Simulation summary

## TiV2Sn (P42/mmc)
DFT (r2SCAN) results
minimum V–V interatomic distance: 2.49 Å
minimum Ti–Ti interatomic distance: 2.57 Å
nearest-neighbour V–Sn distance: 2.86 Å